{"formula": "gas-phase reaction Si(CH3)4 + HI → SiI(CH3)3 + CH4", "xc": "ωB97M-V//ωB97X-D3(BJ)", "heat of reaction ΔH at 298 K [kJ mol⁻¹]": -96.4, "molar Gibbs energy change on reaction at 100 °C and a pressure of 1 bar [kJ mol⁻¹]": -98.5, "molar Gibbs energy change on reaction at 200 °C and a pressure of 1 bar [kJ mol⁻¹]": -98.8, "molar Gibbs energy change on reaction at 300 °C and a pressure of 1 bar [kJ mol⁻¹]": -98.9, "molar Gibbs energy change on reaction at 400 °C and a pressure of 1 bar [kJ mol⁻¹]": -98.8}
{"formula": "a-InGaZnO (In:Ga:Zn = 3:2:1)", "case": "In atom (bonded to 6 O; 2.56 Å from the defect) at interstitial H (charge -1; as a hydroxyl; nearest metals Ga at 2.5 Å, In at 2.6 Å, Zn at 2.6 Å, Zn at 3.0 Å and In at 3.1 Å)", "xc": "LAK on r²SCAN geometries", "remark": "such values missed their lab check, which had only other elements; a learned potential made the glass; it may ionize in a larger cell; metals trap two of the electrons, and in HSE06 such forms are almost never as stable as charge +1; includes a lasting rearrangement of the glass", "¹¹⁵In NMR quadrupolar coupling parameter C_Q [MHz]": 119}